Simulation summary

[GFN1-xTB (tight binding)] CSi7 (P-4m2), B substituting for Si (site 2 of 4), 1 in 28: DOS within ~0.4 eV of E_F = 0.159 states/eV per atom
[PBEsol] MgSnAs₂ (magnesium tin arsenide) (No. 160), (11-20) surface, film 8.6 angstroms in thickness: average distance from each atom to its closest neighbor = 2.553 angstrom, height difference between the highest and lowest nuclei in the film = 7.409 angstrom, minimum interatomic distance = 2.488 angstrom
[LDA] B20 RuGe(0 0 1), film 7.2 angstroms in thickness: vacuum work function = 4.93 eV
[LDA] SnPb₂CGe₂ (No. 5) (remark: doubtful: it includes the strain energy of another functional's geometry): ΔH_mix relative to Sn₃CGe₂ (I-4m2) and Pb₃CGe₂ (I-4m2) = -3.622 meV atom⁻¹
[PBEsol] Li₂HCl(11-20) (No. 166), film 5.0 angstroms in thickness: height difference between the highest and lowest nuclei in the film = 3.720 angstrom, minimum interatomic distance = 2.024 angstrom
[LDA] intermetallic Fe₂Pd₃Pt₃ (No. 42): net magnetization = 0.97 μB per atom
[PBEsol] intermetallic Li₃Mg₃Hg₂ (No. 187), Al at the Hg position (site 2 of 2), 1 out of 6: unit cell dimension a = 6.027 angstrom, lattice parameter c = 4.797 angstrom, ⟨d_NN⟩ (dopant site, 12-fold coordination) = 2.957 angstrom, volume change per atom = -0.043 %
[PBEsol] RbNaClI(1 1 0) (No. 99), film 12.9 angstroms in thickness: calculated band gap E_g = 3.82 eV